Relaxed structures from a DFT study of the gas-phase protolysis Al(C2H5)2F + HF → Al(C2H5)F2 + C2H6

They can include metastable forms and fragments. Learned potentials proposed many of the starting structures.

The reactants' complex (1 Al, 4 C, 2 F and 11 H atoms, singlet), relaxed in ωB97X-D3(BJ):
18
pbc="F F F"
Al 0.204 -0.072 -0.032
C -0.361 -1.657 0.946
H -1.098 -1.356 1.714
H 0.503 -2.039 1.522
C -0.937 -2.776 0.064
H -0.208 -3.11 -0.692
H -1.832 -2.437 -0.485
H -1.234 -3.663 0.647
C 0.77 1.641 0.696
H 0.034 1.965 1.455
H 1.708 1.488 1.262
C 0.968 2.743 -0.358
H 1.719 2.451 -1.11
H 1.301 3.696 0.085
H 0.034 2.952 -0.905
F 0.736 -0.377 -1.648
F -1.461 0.407 -1.234
H -0.845 0.143 -1.927
